{"formula": "Cu2BeGeS4", "sg": "I-4, #82", "case": "bands: hse06, direction: fastest, kelvin: 300, field: 100, length: 50", "xc": "ensemble Monte Carlo (on r2SCAN's valleys corrected by HSE06)", "electron mobility along the field by Monte Carlo [cm²/(V s)]": 210}
{"formula": "calcium thioaluminate", "sg": "R-3m, #166", "xc": "ensemble Monte Carlo (on r2SCAN's valleys corrected by HSE06)", "electron mobility along the field by Monte Carlo [cm²/(V s)]": 210, "mean energy of electrons at 100 kV/cm [eV]": 0.084, "mean velocity of electrons over their first 50 nm at 100 kV/cm [10⁷ cm/s]": 1.24, "drift velocity of electrons at 100 kV/cm [10⁷ cm/s]": 1.33}
{"formula": "potassium silver arsenide (K3Ag3As2)", "sg": "R-3m, #166", "case": "bands: hse06, direction: fastest, kelvin: 300, field: 100, length: 50, screening: 0", "xc": "ensemble Monte Carlo (on r2SCAN's valleys corrected by HSE06, with an input set by hand)", "remark": "with an input chosen by hand", "electron mobility along the field by Monte Carlo [cm²/(V s)]": 3600}
{"formula": "SrZn2O3", "sg": "Immm", "xc": "ensemble Monte Carlo (on r2SCAN's valleys corrected by HSE06)", "electron mobility along the field by Monte Carlo [cm²/(V s)]": 140, "mean energy of electrons at 100 kV/cm [eV]": 0.052, "mean velocity of electrons over their first 50 nm at 100 kV/cm [10⁷ cm/s]": 0.89, "drift velocity of electrons at 100 kV/cm [10⁷ cm/s]": 0.93}
{"formula": "Ca2ZrO4", "sg": "Pbam", "case": "bands: hse06, direction: fastest, kelvin: 300, field: 300, length: 50, mass: 1.0", "xc": "ensemble Monte Carlo (on r2SCAN's valleys corrected by HSE06, with an input set by hand)", "remark": "with an input chosen by hand", "electron mobility along the field by Monte Carlo [cm²/(V s)]": 15}
{"formula": "SrSnO2", "sg": "Pmmn", "xc": "ensemble Monte Carlo (on r2SCAN's valleys corrected by HSE06)", "remark": "with the atoms held under strain", "electron mobility along the field by Monte Carlo [cm²/(V s)]": 69, "mean energy of electrons at 300 kV/cm [eV]": 0.075, "mean velocity of electrons over their first 50 nm at 300 kV/cm [10⁷ cm/s]": 1.177, "drift velocity of electrons at 300 kV/cm [10⁷ cm/s]": 1.20}